First-principles data

orthorhombic MgZn<sub>2</sub>S<sub>2</sub>Te (space group Imm2) | PBEsol | theoretical band-gap energy: 1.0 eV
Ga2PSb (space group R3m), +2.4% biaxial strain in the (0001) plane, other dimensions held | PBEsol | lowest zone-center optical phonon frequency (negative if imaginary): 39.72 cm-1